Simulation summary

Task: estimate the DFT-PBEsol result for the (100) CaMgGa3 surface [I-4m2] (film thickness 4.2 Å).
Answer: workfunction 3.45 eV